First-principles data

FeB-type titanium monosilicide, neutral point defect Bᵢ, 32-atom supercell | DFT (PBE) | largest displacement of a host atom: 0.232 Å
cubic Ga₄P₃N [No. 215], neutral point defect Nᵢ, 32-atom supercell | DFT (PBE) | largest displacement of a host atom: 0.682 Å
tetragonal LaPd₂Ge₂ [No. 139], neutral point defect Oᵢ, 25-atom supercell | r2SCAN meta-GGA | largest displacement of a host atom: 0.390 Å
trigonal Cs₃ScV₂O₈ [No. 164], neutral point defect Va(O) (4-fold site), 28-atom supercell | DFT (PBE) | largest displacement of a host atom: 0.621 Å
InGaMgO4 [R3m], neutral Mg interstitial, 28-atom cell | DFT (PBEsol) | largest displacement of a host atom: 0.922 Å
monoclinic Si₃GeO₈ [No. 5], neutral point defect Liᵢ, 24-atom supercell | DFT (PBE) | largest displacement of a host atom: 0.307 Å
trigonal GeBiSb₃Te₇ [No. 156], neutral point defect Sbᵢ, 36-atom supercell | rev-vdW-DF2 | largest displacement of a host atom: 0.447 Å
CoZnTe2 [P-4m2], neutral Co interstitial, under +3% of biaxial strain in the (001) plane, 32-atom cell | DFT (PBEsol) | largest displacement of a host atom: 0.085 Å
trigonal bismuth monotelluride [No. 164], neutral point defect Bᵢ, 36-atom supercell | PBE+D3(BJ) | largest displacement of a host atom: 0.419 Å
monoclinic MgCdZn₂O₄ [No. 6], neutral point defect Liᵢ, 32-atom supercell | r2SCAN meta-GGA | largest displacement of a host atom: 0.251 Å
Mg4GeSiO8 [P3m1], neutral O vacancy (site 4 of 4), 28-atom cell | DFT (PBEsol) | largest displacement of a host atom: 0.269 Å
ferroelectric LiTaO3 [R3c], neutral H interstitial, 40-atom cell | DFT (PBEsol) | largest displacement of a host atom: 1.075 Å